According to RPBE, Mn on the Ir site at the coincidence interface between IrAl(110) and Ta-terminated TaN(0001) in the WC structure (one solute atom per 1.14 nm², with TaN strained -0.4% and -4.2% to fit a 9:16 surface-cell match at 5.9° rotation) (remark: not checked against measurements; an idealized interface, with no sites tried inside the TaN) has a minimum segregation energy over all sites, relative to a substitutional site in bulk IrAl (negative if bound) of 0.58 eV. According to r2SCAN, Ni-for-Ir substitution at the Σ5 (310)[001] symmetric tilt grain boundary in IrAl of CsCl type (substitutional at the most compressed Ir site, one solute per 0.85 nm²) (remark: not checked against measurements) has a segregation energy relative to a substitutional site in bulk IrAl (negative = favorable segregation) of 0.05 eV. According to r2SCAN, Ti on the Al site at the coincidence interface between IrAl(110) and O-terminated α-quartz SiO$_2$(0001) (solute on the most open Al site, one per 1.27 nm², 10:6 cell match, 0° rotation, SiO$_2$ strain 1.4% and -0.6%) (remark: not checked against measurements; an idealized interface, with no sites tried inside the SiO2; the partner has distorted; the host has moments that may be an artifact) has a segregation energy relative to a substitutional site in bulk IrAl (negative = favorable segregation) of -0.12 eV.